Calculated properties

## surface reaction SiHBr(a) → SiH(a) + Br(a) on the Si termination of hexagonal MoSi2(10-11)
r2SCAN+rVV10//rev-vdW-DF2 results
remark: not checked against measurements; the surface itself rearranges
reaction energy E_rxn, non-interacting separate adsorbates: -0.70 eV